Computed values

| compound | case | functional | remark | result |
|---|---|---|---|---|
| gaseous AlMe2(AsH3) | name: (arsine)dimethylaluminium | ωB97M-V//ωB97X-D3(BJ) | not checked against measurements | vertical ionization energy 5.95 eV; adiabatic ionization energy 5.13 eV; vertical electron affinity 0.35 eV; adiabatic electron affinity 0.80 eV; anion vertical detachment energy 1.03 eV |
| amorphous InGaZnO4 | H atom (neighbours Ga at 1.57 Å (which has 3 O); nearest O at 2.46 and 2.60 Å) at an O vacancy holding one H (charge 0; as H on metal; the missing O was bonded to 2 In and 1 Ga; nearest metals Ga at 2.1 Å, Ga at 2.3 Å, In at 2.5 Å, In at 2.7 Å and In at 3.4 Å) | HSE06 on r²SCAN geometries | a learned potential made the glass; it may ionize in a larger cell; this form is never the stable one in HSE06 | net s spin on the atom (in its PAW sphere) 0.004 electrons |
| clean GaAs(001)-c(4×4)β | reaction SiH4(g) → SiH3* + H* (dissociative adsorption) at the two atoms of one dimer (bare As and bare As), the dimer is the middle one of its block, 1.28 nm² cell | r²SCAN+rVV10 | - | Si-As distance at the transition state (a bond that the reaction forms) 2.47 Å; H-As distance at the transition state (a bond that the reaction forms) 1.86 Å; Si-H distance at the transition state (a bond that the reaction breaks) 1.93 Å; lower bound on the transition state's imaginary frequency 455 cm-1 |
| isolated Cr⁰–Sr⁰ atom pair | lowest electronic state found, positive when Sr carries the partial positive charge | scalar-relativistic r²SCAN | - | dipole moment (1.2 Å apart) -0.20 D; dipole moment (1.3 Å apart) 0.03 D; dipole moment (1.4 Å apart) 0.40 D; dipole moment (1.5 Å apart) 0.92 D; dipole moment (1.6 Å apart) 1.58 D; dipole moment (1.8 Å apart) 4.35 D |
| rock salt Al0.83Sc0.17N with In on 12.5% of the cation sites | stress-free, one quasi-random Al34Sc8In6N48 cell | HSE06 on r²SCAN+rVV10 geometries | the same calculation in r2SCAN+rVV10 missed its lab check | energy relative to the wurtzite phase 310.8 meV per formula unit |
| tungsten- and nitrogen-doped TiO2 anatase (1 W in place of titanium and 2 N in place of oxygen in 8 formula units) | lowest-energy config. found, stress = 0, SG Cm | DFT (LDA) | not checked against measurements | calculated band gap 1.51 eV |
| MFM capacitor at V = 0 (film: Pca21 Hf0.5Zr0.5O2 (111), both electrodes: Ru (0001)) | 6 cation planes thick, ordered alloy, hcp Ru strained to fit the film, abrupt single-domain model, polarization counted from cubic fluorite, polarized from bottom to top, with one O vacancy just under cation plane 2 from the bottom (by its place in the cubic fluorite), on a site that is threefold in the bulk, one per 45 Å², neutral cell | r²SCAN+rVV10 | not checked against measurements; the defect is spread over several sites | vacancy formation energy (relative to O2 at 0 K, uncorrected) 5.25 eV; number of electrons that the defect gives the bottom electrode's own atoms (Bader) 0.88; number of electrons that the defect gives the top electrode's own atoms (Bader) 0.02 |
| p(2×2)-O/Ir(111) (0.25 ML, fcc hollow) | In atom (in CH3In; bonded to C, and to 3 Ir of the surface) of reacted InMe3 (split into CH3In (on Ir) and 2 × CH3 (on Ir)), surface concentration Γ = 0.98 nm⁻² | PBEsol ΔSCF on r²SCAN+rVV10 geometries | not checked against measurements; other products may be lower | core-level In 3d5/2 binding-energy shift (relative to In bonded to 3 C in gaseous InMe3, after adding the adsorbate-free surface's work function) -0.61 eV |